P21/c monoclinic phase of ZrO2 with Ge dopants occupying 9.38% of cation sites, stress-free, one quasi-random Zr29Ge3O64 cell / LDA (remark: not checked against measurements) / ⟨ε_∞⟩ 5.22